DFT results

Task: estimate the transition-state theory on r²SCAN+rVV10 (no better than guessing on published processes) result for the initial uptake of bis(cyclopentadienyl)cobalt after the inhibitor bis(dimethylamino)dimethylsilane (100 Pa; a full layer wherever it stays) on pristine Cu(111) compared to a-SiO2 with a surface OH density of 4.1 per nm² (p_precursor = 10 Pa) (remark: this method missed its lab check on sticking probabilities; first steps on ideal surfaces, not a film's selectivity; one patch of a glass that a learned potential made; the slab has a lower form; this approach missed its lab check on selectivity; uptake on Cu(111) may be too high; uptake on SiO2 may be too high).
Answer: log10 of the uptake rate ratio of Cu(111) to SiO2 at 150 °C 23.9, log10 of the uptake rate ratio of Cu(111) to SiO2 at 250 °C 19.2 and log10 of the uptake rate ratio of Cu(111) to SiO2 at 350 °C 16.1